DFT results

| crystal | space group | case | functional | remark | result | measured |
|---|---|---|---|---|---|---|
| ScGaAl2O6 | C2/c, No. 15 | holes | HSE06 + spin-orbit coupling | - | Seebeck coefficient at 900 K (doping 1e+18 per cm³) 796 μV/K; Seebeck coefficient at 900 K (doping 1e+19 per cm³) 598 μV/K; Seebeck coefficient at 900 K (doping 1e+20 per cm³) 400 μV/K; Seebeck coefficient at 900 K (doping 1e+21 per cm³) 202 μV/K | - |
| MgHg2S3 | Cmc21 | - | r2SCAN+rVV10 | - | isochoric specific heat at 298 K 0.263 J/(g K) | - |
| orthorhombic DyAlO3 | - | at 600 K | r²SCAN | - | lattice thermal conductivity 5.4 W/(m K); isotopically pure lattice thermal conductivity 5.4 W/(m K); lattice thermal conductivity in 100 nm grains 4.1 W/(m K); lattice thermal diffusivity 1.4 mm²/s; isochoric heat capacity 3.74 MJ/(m³ K); heat capacity weighted anharmonic linewidth percent of frequency 3.4 | - |
| PbTaF7 | P21/m | - | r²SCAN | - | mean phonon frequency (Pb) 67 cm-1; mean phonon frequency (Ta) 196 cm-1; mean phonon frequency (F) 310 cm-1 | - |
| HgCdS2 | R3m, No. 160 | negative charge carriers (e⁻) | HSE06 + spin-orbit coupling | - | Seebeck coefficient at 300 K (doping 1e+18 per cm³) -216 μV/K; Seebeck coefficient at 300 K (doping 1e+19 per cm³) -74 μV/K; Seebeck coefficient at 300 K (doping 1e+20 per cm³) -22 μV/K | - |
| Tl2CdGeTe4 | I-42m, No. 121 | negative charge carriers (e⁻) | HSE06 + spin-orbit coupling | - | highest power factor over relaxation time (300 K) 11 ×10¹⁰ W/(m K² s); highest power factor over relaxation time (600 K) 31 ×10¹⁰ W/(m K² s); highest power factor over relaxation time (900 K) 49 ×10¹⁰ W/(m K² s) | - |
| SrMgSn | Pnma, No. 62 | - | r²SCAN | without LO-TO splitting | top optical phonon 231 cm⁻¹ | - |
| B2CS | I-42d, No. 122 | - | r²SCAN | - | electronic permittivity 7.43; ionic permittivity 1.48; refractive index 2.73; birefringence 0.118; reflectance below the gap 0.215; electronic polarisability 5.75 Å³ per formula unit | - |
| α-MnS | - | at 300 K | r²SCAN | These force constants put the top of the spectrum at 303 cm⁻¹, where frozen waves give 320, so the fit is doubtful | cubic forces at classical thermal displacements percent of harmonic 23; four phonon percent of heat carrying phonons scattering 27; tunnelling percent of conductivity 3 | - |
| Ba3Si6O9N4 | P3, No. 143 | - | r²SCAN | signs depend on the cell's orientation | piezoelectric stress coefficient (e11) -0.02 C/m²; piezoelectric stress coefficient (e14) 0.02 C/m²; piezoelectric stress coefficient (e15) 0.21 C/m²; piezoelectric stress coefficient (e22) -0.06 C/m²; piezoelectric stress coefficient (e31) 0.00 C/m²; piezoelectric stress coefficient (e33) -0.23 C/m² | - |
| GeSb | C2/m | at 600 K | r2SCAN+rVV10 | - | frequency below which heat is carried in 100 nm grains (50%) 47 cm-1; frequency below which heat is carried in 100 nm grains (90%) 82 cm-1 | - |
| Sr8PtSi2O14 | C2, No. 5 | - | r²SCAN | - | highest polar longitudinal frequency 978 cm-1 | - |
| C4H7ClN2Na2O4S | Imma, No. 74 | holes | HSE06 + spin-orbit coupling | - | Seebeck coefficient at 600 K (doping 1e+18 per cm³) 704 μV/K; Seebeck coefficient at 600 K (doping 1e+19 per cm³) 506 μV/K; Seebeck coefficient at 600 K (doping 1e+20 per cm³) 307 μV/K; Seebeck coefficient at 600 K (doping 1e+21 per cm³) 106 μV/K | - |
| GeSb4S7 | P21/m | - | r2SCAN and r2SCAN+rVV10 | - | electronic permittivity 11.0; ionic permittivity 38.7; refractive index 3.32; birefringence 0.866; reflectance below the gap 0.288; electronic polarisability 53.6 Å³ per formula unit | - |
| MgMnSnO4 | Imma, No. 74 | at 600 K | r2SCAN+U | - | median free path (heat carriers) 56 nm; median speed (heat carriers) 3.6 km/s; median lifetime (heat carriers) 15 ps | - |
| K2AuP | Cmcm, No. 63 | - | HSE06 + spin-orbit coupling | - | undoped conductivity over relaxation time (900 K) 0.0020 ×10¹⁸ per Ω m s | - |
| La3CuSiSe7 | P63 | - | r2SCAN+rVV10 | - | rms displacement along one axis at 0 K (La) 0.037 Å; rms displacement along one axis at 0 K (Cu) 0.052 Å; rms displacement along one axis at 0 K (Si) 0.048 Å; rms displacement along one axis at 0 K (Se) 0.043 Å | - |
| Cs2GeSe4 | C2/m | - | r2SCAN+rVV10 | - | rms displacement at 298 K (Cs, a) 0.166 Å; rms displacement at 298 K (Cs, b) 0.181 Å; rms displacement at 298 K (Cs, c) 0.157 Å; rms displacement at 298 K (Ge, a) 0.131 Å; rms displacement at 298 K (Ge, b) 0.151 Å; rms displacement at 298 K (Ge, c) 0.134 Å | - |
| CaCoP2O7 | P-1, No. 2 | at 600 K | r2SCAN+U | - | lattice thermal conductivity (a) 1.3 W/(m K); lattice thermal conductivity (b) 1.5 W/(m K); lattice thermal conductivity (c) 1.6 W/(m K) | - |
| MgVO3 | Cmcm, No. 63 | at 300 K | r2SCAN+U | - | median free path (heat carriers) 67 nm; median speed (heat carriers) 3.9 km/s; median lifetime (heat carriers) 14 ps | - |
| SiO2 | Fd-3m, No. 227 | negative charge carriers (e⁻) | r2SCAN + spin-orbit coupling | - | Seebeck coefficient at 900 K (doping 1e+18 per cm³) -572 μV/K; Seebeck coefficient at 900 K (doping 1e+19 per cm³) -375 μV/K; Seebeck coefficient at 900 K (doping 1e+20 per cm³) -187 μV/K | - |
| CaCu4P2 | P4_2/mnm, No. 136 | - | r²SCAN | - | nearest neighbours (Cu–P) 2.36 Å; nearest neighbours (Ca–P) 2.88 Å | - |
| Nb2Ru3Ge2 | R3m, No. 160 | - | r²SCAN | - | static permittivity 55.8 | - |
| Gd2Zr2O7 | C2/m, No. 12 | - | r²SCAN | - | energy above hull 117 meV/atom; cohesive energy 7.22 eV/atom; density 5.48 g/cm³ | - |
| Cd2TeSe | I-42d, No. 122 | - | r2SCAN+rVV10 | - | highest phonon frequency 197 cm-1; highest longitudinal phonon frequency at gamma 197 cm-1; mean phonon frequency 112 cm-1; Debye temperature of the mean phonon frequency 215 K; widest phonon gap 9 cm-1; zero point energy 20.8 meV/atom | CdSe0.5Te0.5 (alloy, wurtzite, P63mc): zone-centre LO phonon 157 cm⁻¹ (single crystal, 300 K, CdTe-like mode, average of A1 and E1, far-infrared reflectivity) |
| MgNbOsAl | F-43m, No. 216 | - | r²SCAN | - | calculated band gap 0.44 eV | - |
| LiSmP4O12 | C2/c, No. 15 | at 300 K | r²SCAN | - | lattice thermal conductivity (a) 3.3 W/(m K); lattice thermal conductivity (b) 3.0 W/(m K); lattice thermal conductivity (c) 3.0 W/(m K) | - |
| CuMgF4 | I4/mcm, No. 140 | - | r²SCAN | has imaginary modes | most imaginary phonon frequency -31 cm-1; highest phonon frequency 583 cm-1; highest longitudinal phonon frequency at gamma 566 cm-1 | - |
| Ag2Zn2TeO6 | C2/m, No. 12 | - | r²SCAN | - | mean on site force constant (Ag) 116 N/m; mean on site force constant (Zn) 141 N/m; mean on site force constant (Te) 703 N/m; mean on site force constant (O) 213 N/m | - |
| C1b MnNiSb | - | - | r²SCAN | - | highest mode slope 4.2 cm-1/GPa; highest mode Gruneisen parameter 2.00; least Gruneisen parameter of modes from 50 cm-1 1.98; bulk modulus 110 GPa | - |
| Cs4KLiFe2F12 | R-3m, No. 166 | - | r2SCAN+U | - | rms displacement at 298 K (Fe, c) 0.099 Å; rms displacement at 298 K (Fe, perpendicular to c) 0.106 Å; rms displacement at 298 K (F, c) 0.153 Å; rms displacement at 298 K (F, perpendicular to c) 0.152 Å | - |
| GaCrSbO6 | P4_2nm, No. 102 | at 600 K | r2SCAN+U | - | frequency below which heat is carried (50%) 93 cm-1; frequency below which heat is carried (90%) 236 cm-1 | - |